First-principles data

When RbCsSbF<sub>5</sub> (space group Amm2, No. 38) is calculated with r2SCAN, the static dielectric constant is 7.2.